DFT results

LDA gives MgZn2O3 (space group P3m1) a unit-cell edge length a of 3.194 Å, a cell length c of 7.774 Å, a crystal density of 4.909 g/cc, a mean nearest-neighbour distance of 1.948 Å and a minimum interatomic distance of 1.943 Å.